Computed values

Crystal  Space group  Case  measured  Functional  Remark  Result
BaSrSnTiO6  Pmmm  -  -  LAK  -  computed smallest valence-to-conduction band gap at the same k-point 3.456 eV
Cs2SnBrClI4  I4mm  +3% biaxial strain in the (001) plane  -  r2SCAN meta-GGA  -  perpendicular strain ε_⊥ along the (001) normal -3.031 %
3C-SiC  F-43m  -  shear modulus 168.3 GPa (β, cubic), Young's modulus 480 GPa (β, zincblende), C11 390 GPa (cubic), C12 142 GPa (β, single crystal, 298 K), C44 256 GPa (cubic)  DFT (PBE)  -  G_VRH 184.7 GPa; aggregate Young's modulus Y (VRH) 429.7 GPa; stiffness matrix element C11 382.1 GPa; stiffness matrix element C12 127.9 GPa; stiffness matrix element C44 237.3 GPa
Mn3Sn2O9  Cc  -  -  r2SCAN meta-GGA  -  largest atomic spin magnetic moment 3.640 μ_B
In2AlGaO6  R3  +2.4% biaxial strain in the (0001) plane  -  DFT (PBEsol)  -  perpendicular strain ε_⊥ along the (0001) normal -2.011 %
Sn2GeSi5  Cmm2  -  -  DFT-LDA  doubtful: the gap is so narrow that the bands may be crossed or inverted  computed VBM–CBM gap 0.14 eV
Ag2ZnSnS4  I-42m  -1.5% biaxial strain in the (110) plane  -  DFT (PBEsol)  -  strain energy per atom 3.292 meV atom⁻¹; half-trace of the in-plane stress tensor (compression negative) -1.519 GPa
Li4NaF5  I4/mmm  +3.38% shear strain between [001] and [100]  -  vdW-DF-cx  -  computed smallest valence-to-conduction band gap at the same k-point 7.673 eV
LaTiNO2  I212121  -  -  SevenNet-l3i5 (machine-learned potential)  -  average volume per atom 12.5 Å³/atom
Ta2RhCoAl4  R-3m  at 12 GPa  -  CHGNet 0.3.0 (machine-learned potential)  -  average volume per atom 13.9 Å³/atom
Y2In2AlN5  R-3m  +1% biaxial strain in the (0001) plane  -  DFT (PBEsol)  -  perpendicular strain ε_⊥ along the (0001) normal -0.563 %
InGaSn2O6  R3  -  -  SevenNet-0 (machine-learned potential)  -  bulk modulus B_0 140 GPa
Li3Ag  Fm-3m  -  -  r2SCAN meta-GGA  -  frequency of the lowest Γ-point optical mode (negative values denote imaginary frequencies) 174.4 cm⁻¹
In2AlAs2Sb  P3m1  -  -  PET-MAD-S 1.6 (machine-learned potential)  -  formation energy -0.33 eV/atom
In2AsSb  P-4m2  +3% biaxial strain in the (001) plane  -  DFT (PBEsol)  -  average volume per atom 32.1 Å³/atom
V2O5  -  2D sheet, +2.4% uniaxial strain along a shortest lattice vector, other dimensions held  -  PET-OMAD-S+D3(BJ) (machine-learned potential)  -  strain energy per atom 4.521 meV atom⁻¹; 2D uniaxial stress σ (positive in tension) 2.150 N/m